{"formula": "rhombohedral Cl6KRe", "sg": "R-3", "xc": "rev-vdW-DF2", "density of states within about 0.2 eV of the Fermi level [states/eV per atom]": 0.579, "spin polarisation near the Fermi level [%]": 99.98, "largest spin moment on one atom [μB]": 1.531}
{"formula": "Au5Ni", "sg": "P4/mmm", "xc": "OFR2", "density of states within about 0.2 eV of the Fermi level [states/eV per atom]": 0.454}
{"formula": "rhombohedral BiFeO3", "sg": "R-3c", "xc": "WC", "density of states within about 0.2 eV of the Fermi level [states/eV per atom]": 0.590, "spin polarisation near the Fermi level [%]": -52.72, "largest spin moment on one atom [μB]": 3.213, "experiment": "BiFeO3 (R3c): ordered moment 3.8 μB (for Fe, approximate)"}
{"formula": "tetragonal CdN2Si", "sg": "I-4m2", "case": "keeping the CdCN2 lattice", "xc": "DFT (r2SCAN)", "density of states within about 0.2 eV of the Fermi level [states/eV per atom]": 0.069}
{"formula": "tetragonal AuLaY4", "sg": "P4/mmm", "xc": "DFT (PBEsol)", "density of states within about 0.2 eV of the Fermi level [states/eV per atom]": 1.478, "shear modulus (Hill average) [GPa]": 23.61, "Young's modulus (Hill average) [GPa]": 60.59, "elastic constant C11 [GPa]": 88.52, "elastic constant C12 [GPa]": 26.85, "elastic constant C13 [GPa]": 37.36}
{"formula": "monoclinic Cu3Ni2", "sg": "C2/m", "xc": "hybrid DFT (HSE06)", "density of states within about 0.2 eV of the Fermi level [states/eV per atom]": 0.330}
{"formula": "fluorite-type Al2Pt", "case": "under uniaxial strain of -1.2% in the [111] direction", "xc": "rVV10+SOC", "density of states within about 0.2 eV of the Fermi level [states/eV per atom]": 0.409, "mean Fermi velocity [10⁵ m/s]": 9.205, "energy relative to the unstrained cell [meV/atom]": 0.964, "uniaxial stress, positive in tension [GPa]": -1.433}
{"formula": "cubic Al4HfTa", "sg": "F-43m", "case": "keeping the HfZrAl4 lattice", "xc": "DFT (LDA)", "density of states within about 0.2 eV of the Fermi level [states/eV per atom]": 0.471}
{"formula": "TiHfAu", "sg": "P-3m1", "case": "on the lattice of TiNbAu", "xc": "DFT (PBEsol)", "density of states within about 0.2 eV of the Fermi level [states/eV per atom]": 1.053, "Drude plasma energy (mean over directions) [eV]": 3.399, "Drude plasma energy (in the basal plane) [eV]": 3.213, "Drude plasma energy (along c) [eV]": 3.742, "resistivity times mean free path, ρλ (mean over directions) [10⁻¹⁶ Ω m²]": 12.02, "resistivity times mean free path, ρλ (in the basal plane) [10⁻¹⁶ Ω m²]": 13.36}
{"formula": "triclinic CuSe6Y3", "sg": "P-1", "xc": "DFT (PBEsol)", "density of states within about 0.2 eV of the Fermi level [states/eV per atom]": 0.228}
{"formula": "tetragonal GdOSn", "sg": "P4/nmm", "xc": "MS-PBEl", "density of states within about 0.2 eV of the Fermi level [states/eV per atom]": 0.204, "spin polarisation near the Fermi level [%]": 3.49, "largest spin moment on one atom [μB]": 6.818}
{"formula": "tetragonal CuLaSc2", "sg": "P4mm", "xc": "DFT (r2SCAN)", "remark": "doubtful: two programs disagree under PBEsol", "density of states within about 0.2 eV of the Fermi level [states/eV per atom]": 0.759, "largest spin moment on one atom [μB]": 0.705}
{"formula": "tetragonal MgRh2W", "sg": "P4/mmm", "case": "+3% equibiaxial strain in (100)", "xc": "r2SCAN+SOC", "density of states within about 0.2 eV of the Fermi level [states/eV per atom]": 0.628, "mean in-plane stress, positive in tension [GPa]": 8.849}
{"formula": "cubic GaHfIrMg", "sg": "F-43m", "xc": "DFT (PBEsol)", "density of states within about 0.2 eV of the Fermi level [states/eV per atom]": 0.415, "mean Fermi velocity [10⁵ m/s]": 4.560, "shear modulus (Hill average) [GPa]": 43.97, "Young's modulus (Hill average) [GPa]": 119.7, "elastic constant C11 [GPa]": 166.1, "elastic constant C12 [GPa]": 132.0}
{"formula": "Hf2Se3Te", "sg": "P3m1", "case": "-0.75% uniaxial strain along [1-100]", "xc": "r2SCAN+D3(BJ)", "density of states within about 0.2 eV of the Fermi level [states/eV per atom]": 0.144, "energy relative to the unstrained cell [meV/atom]": 0.483, "uniaxial stress, positive in tension [GPa]": -0.797}
{"formula": "tetragonal Pt2W", "sg": "I4/mmm", "xc": "optB86b-vdW", "remark": "doubtful: the average over energy may be far from the value at the Fermi level itself, and can even change the other way", "density of states within about 0.2 eV of the Fermi level [states/eV per atom]": 0.585}